First-principles data

monoclinic HfO2 in P21/c, Ir on Hf's site, charge 0, spin 1/2, about C1 symmetry, nucleus: Hf with 7 O at 2.04 to 2.22 Å, 3.18 Å from the atom with the most spin
functional: HSE06 hybrid DFT
remark: hardly checked against measurements for such a metal; the isotropic part lacks core polarization
¹⁷⁷Hf HFC principal value A_ii (lowest in magnitude): 18.9 MHz
principal component of A(¹⁷⁷Hf) with the second-largest magnitude: 19.7 MHz
largest-magnitude principal value of the ¹⁷⁷Hf hyperfine tensor: 22.5 MHz